Computed values

Ba6TeSe3S2 [C2/m] by r²SCAN+rVV10 → elastic constant (C44) 39.2 GPa, elastic constant (C55) 19.6 GPa, elastic constant (C66) 17.1 GPa, elastic constant (C15) 10.2 GPa, elastic constant (C25) -5.5 GPa, elastic constant (C35) -4.8 GPa
NbZn2Ga [P4/mmm] by r2SCAN → elastic constant (C11) 255 GPa, elastic constant (C12) 91.2 GPa, elastic constant (C13) 81.8 GPa, elastic constant (C33) 243 GPa, elastic constant (C44) 94.8 GPa, elastic constant (C66) 92.1 GPa
MgSeF6 [P21/c] by r2SCAN → elastic constant (C44) 16.2 GPa, elastic constant (C55) 18.9 GPa, elastic constant (C66) 62.3 GPa, elastic constant (C15) -0.2 GPa, elastic constant (C25) -0.2 GPa, elastic constant (C35) 1.4 GPa
TbNiGa [Pnma] by r2SCAN → elastic constant (C11) 137 GPa, elastic constant (C12) 48.0 GPa, elastic constant (C13) 77.9 GPa, elastic constant (C22) 166 GPa, elastic constant (C23) 102 GPa, elastic constant (C33) 134 GPa